Simulation summary

Compound & Symmetry & Case & Theory & Remark & Enthalpy of formation [eV/atom] & experiment \\
\hline
Mo2NbS2Se4 & Cm & free-standing 2D crystal, 1 monolayer & HSE06+D3(BJ) & doubtful: it includes the strain energy of another functional's geometry & -0.7 & - \\
CuZn3MnZr & R3m & - & GGA-PBEsol & - & -0.1 & - \\
HgCaBr2 & R-3m & - & r²SCAN & - & -1.7 & - \\
Cu7AgCo6 & Amm2 & - & BEEF-vdW & doubtful: it includes the strain energy of another functional's geometry & 0.2 & - \\
Ca2Zn3Al & P63/mmc & - & GGA-PBEsol & - & -0.3 & - \\
PbIn2HgBr4 & C2/m & - & r²SCAN & - & -0.9 & - \\
Ta5Mo2 & R-3m & - & PET-OMAD-S (machine-learned potential) & - & -0.1 & - \\
In2Rb2Se3S & Pm & - & HSE & - & -0.9 & - \\
monoclinic lithium zirconate & C2/c & - & r²SCAN & - & -3.0 & formation enthalpy -1762.3 kJ/mol (298 K) \\
Ru3TiSc2Li2O12 & P1 & - & GGA-PBEsol & doubtful & -2.2 & - \\
Pd3Zr3GeSi2 & Imm2 & - & optPBE-vdW & doubtful: it includes the strain energy of another functional's geometry & -0.7 & - \\
Y3PS2 & P-3m1 & - & r²SCAN & - & -2.2 & - \\
Ga3PdMg2 & P63/mmc & - & GGA-PBEsol & - & -0.4 & - \\
MoV2CrN4 & P3m1 & - & r²SCAN & - & -0.9 & - \\
Au2ThK2Te4 & C2/m & - & HSE & - & -1.0 & - \\
Pt5PdCu4 & P4/mmm & - & HSE & doubtful: it includes the strain energy of another functional's geometry & -0.1 & - \\